We ran DFT-HSE06 on Ti substitutional at the Te site of freestanding single-layer 2H-MoTe2 (remark: such sites, shapes and spins missed their lab check) and found that its d_min(Ti–Mo) in charge state +1 is 2.57 Å, its Bader charge on Ti (q = +1) is 1.09 e, its spin magnetic moment per supercell, charge state 0 is 0.0 μ_B, its d_min(Ti–Mo) in charge state 0 is 2.58 Å, its Bader charge on Ti (q = 0) is 1.08 e and its spin magnetic moment per supercell, charge state -1 is 1 μ_B.